Simulation summary

At the HSE06 level, PbSb2F12 [P-1, #2] shows a calculated direct band gap of 7.01 eV and a calculated band-gap energy (incl. SOC) of 6.55 eV.

According to r2SCAN, PbZrF6 [Cmme] has a calculated direct band gap of 5.62 eV.

At the r2SCAN level, the lanthanum magnesium phosphide LaMg3P3 [P63/mmc, #194] shows a calculated direct band gap of 1.60 eV.

At the HSE06 level, Cs2S2 (dicesium disulfide) [Immm, #71] shows a calculated direct band gap of 2.95 eV.